When Y2Pt4PbGa in P-3m1 is calculated with SCAN (remark: doubtful: it includes the strain energy of another functional's geometry), the formation enthalpy is -1.1 eV/atom.

When NiAgSn6 in P3 is calculated with DFT-PBEsol, the N(E) within ~0.4 eV of E_F is 0.443 states/eV per atom, the ω_max(Γ) of the simulation cell is 234.4 cm^-1 and the ΔE relative to the R-3 configuration is 10.66 meV/atom.